Calculated properties

Q: What does SevenNet-0 (machine-learned potential) give for SmLa (R-3m)?
A: The θD from elastic constants is 81.01 K.

Q: What does PBEsol give for TaMoC2 (P4/mmm) (cell parameters taken from TaNbC2)?
A: The θD from elastic constants is 609.4 K.

Q: What does PBE give for WAlN2 (P3m1)?
A: The θD from elastic constants is 510.0 K.

Q: What does PBE give for scandium aluminate (R3m)?
A: The θD from elastic constants is 761.4 K.

Q: What does PBE give for BiAl3O6 (R3)?
A: The θD from elastic constants is 569.0 K.

Q: What does RPBE give for YGaO3 (P3m1) (remark: doubtful: it relaxed to a cell whose proportions differ from the given one's by over 8%)?
A: The θD from elastic constants is 313.3 K.

Q: What does PBEsol give for alpha-Ti (P63/mmc)?
A: The θD from elastic constants is 399.9 K.
In experiments on it, the Debye temperature is 420 K (low-temperature value).

Task: estimate the SevenNet-l3i5 (machine-learned potential) result for Al4P3As (Amm2).
Answer: θD from elastic constants 453.9 K

Q: What does r2SCAN+rVV10 give for Ga2AlP2Sb (P3m1)?
A: The θD from elastic constants is 380.6 K.

Q: What does rev-vdW-DF2 give for K3BaSe2Br (P4/mmm)?
A: The θD from elastic constants is 186.3 K.

Q: What does RPBE give for SiGe (P-6m2)?
A: The θD from elastic constants is 437.2 K.

Q: What does PBE give for HfSnSi2O8 (I-4m2)?
A: The θD from elastic constants is 589.6 K.